Calculated properties

According to r2SCAN with HSE06 band edges, N on O's site in rhombohedral YOF (R-3m) (remark: a charge may not be stable; an unsure finite-size correction; the carriers may be the host's own; the host's gap may be too narrow; this method missed its lab check) has a (+5/+4) CTL above the VBM of 0.17 eV and a (+5/+4) CTL below the CBM of 6.47 eV.
At the LAK on r2SCAN geometries level, an O atom (bonded to 4 In; 3.02 Å from the defect) at an O vacancy with one H 3.2 Å away (charge -1; as H on metal; the missing O was bonded to 4 In; the metals nearest to the vacant site are In at 1.8 Å, In at 1.8 Å, In at 2.4 Å, In at 3.8 Å and In at 3.8 Å) in amorphous In-Ga mixed oxide with a molar In-to-Ga ratio of 3:1 (remark: such values missed their lab check; a learned potential made the glass; metals trap two of the electrons, and in HSE06 such forms are almost never as stable as charge +1) shows a nuclear quadrupole coupling constant C_Q of ¹⁷O of -1.35 MHz.